Simulation summary

Formula	System	Method	Remark	Thermochemical threshold energy at 0 K [eV]
gas-phase ion-pair formation e⁻ + SMe → H2CS⁺ + H⁻ + e⁻	parent molecule: methanethiyl radical	B2GP-PLYP-D3(BJ)//ωB97X-D3(BJ)	not checked against measurements	10.94